Computed values

1. FePuF$_{5}$ [C2/c, #15]: HSE06 calculated bandgap 3.42 eV